Computed values

When YScZnIn (space group F-43m) is calculated with LDA, the near-Fermi-level density of states (DOS, window half-width ≈ 0.2 eV) is 0.807 states/eV per atom and the mean magnitude of the group velocity on the Fermi surface is 2.783 10⁵ m/s.